Simulation summary

| formula | symmetry | system | theory | remark | ω_max(Γ) [cm^-1] |
|---|---|---|---|---|---|
| Cd2STe | P3m1 | +3% biaxial strain in (0001), no Poisson relaxation | DFT (PBEsol) | without LO-TO splitting | 241 |